DFT results

Compound & Space group & Case & Method & Result \\
\hline
Cu$_2$CdSiSeS$_3$ & Cm & (010) surface & r2SCAN & γ$_{surf}$ 0.60 J m-2 \\
2H-LiNbSe2 & P63/mmc & - & Boltzmann equation in r2SCAN+rVV10 & proportion of κ$_L$ due to wave-like phonon tunnelling at 300 K (Boltzmann equation, r2SCAN) 0.96 %; ratio of maximum to minimum directional lattice thermal conductivity at 300 K from the Boltzmann transport equation with the r2SCAN functional 4.72; smallest principal value of the lattice thermal conductivity tensor at 300 K from the Boltzmann transport equation with r²SCAN 2.86 W/(m·K); ⟨Γ/ω⟩ (phonon BTE, r2SCAN, 300 K) 1.83 %; orientation-averaged phonon thermal conductivity at 300 K from r²SCAN Boltzmann transport calculations 9.96 W/(m·K) \\
cubic niobium-three-tin & - & (100) surface & r2SCAN & electron work function 3.87 eV \\
CdIn$_3$AsTe$_4$ & P1 & - & r2SCAN+rVV10 & bulk modulus B 33 GPa \\
rock-salt scandium monoselenide & - & at: L & a learned potential, harmonic, on a structure that the potential relaxed and DFT didn't & MLIP-predicted lowest ω$_{opt}$(Γ) (< 0 if imaginary) 256 cm⁻¹; highest zone-centre mode wavenumber from an ML force field neglecting LO/TO splitting 256 cm⁻¹; lowest cell-doubling zone-boundary phonon frequency (MLIP, imaginary modes shown as negative) 58 cm⁻¹; imaginary soft-mode frequency from an ML potential (most negative value, 0 if none) 0 cm⁻¹; highest phonon frequency from a machine-learned interatomic potential 257 cm⁻¹; average vibrational frequency calculated with a machine-learned force field 165 cm⁻¹ \\
KCuThS$_3$ & Cmcm & - & r2SCAN & magnetic moment per atom 0.00 μ_B/atom \\
ScNi & Pm$\bar{3}$m & (221) surface, NSP calculation & PBEsol & electron work function 3.40 eV \\
In$_2$SnSe & I$\bar{4}$2d & start: HSE06 & G0W0 from HSE06 & lowest direct QP gap from one-shot GW starting from HSE06 0.26 eV; E$_g$^dir − E$_g$ (HSE06+G0W0) 0.00 eV \\